DFT results

[PBEsol] AlO3Si (10-10) surface in P-31m, 4.1 Å film: γ_surf = 1.50 J/m2
[PET-OMat-S (machine-learned potential)] Mn3NSn in Pm-3m, substitutional sulfur impurity at the nitrogen site (S_{N}), 1 in 7: substitutional energy = 1.15 eV
[HSE06] Bi2Hf6Si in P31m: electronic DOS in a window of about ±0.4 eV centered on the Fermi energy = 0.400 states/eV per atom
[HSE06] Ge2HfO8Sn (010) surface in Imm2, 9.9 Å film: calculated Eg = 3.51 eV